ScAgZn2 (110) (F-43m), 6.8 Å film / PET-OMat-S (machine-learned potential) / surface formation energy 1.04 J/m2
argutite (GeO2), (100) facet, 4.4 Å film / rigid-ion Morse (force field) / surface formation energy 2.05 J/m2
V5Mo3 (110) (P4/mmm), 4.3 Å film / DFT-HSE06 (remark: doubtful: it includes the strain energy of another functional's geometry) / surface formation energy 2.93 J/m2
SrPtGa3 (100) (Cmcm), 6.3 Å film / DFT-HSE06 (remark: doubtful: it includes the strain energy of another functional's geometry) / surface formation energy 1.09 J/m2
Ta5NbW6 (001) (Immm), 13.6 Å film / DFT-r2SCAN / surface formation energy 3.10 J/m2
FeNi5 (110) (P4/mmm), 5.2 Å film / r²SCAN+rVV10 / surface formation energy 2.86 J/m2
CdHg3ZnSe5 (Imm2), (010) surface, 8.5 Å film / PET-MAD-S 1.6 (machine-learned potential) / surface formation energy 0.26 J/m2
rhombohedral KO3I (11-20), 12.3 Å film / MACE-MPA-0 (machine-learned potential) / surface formation energy 0.15 J/m2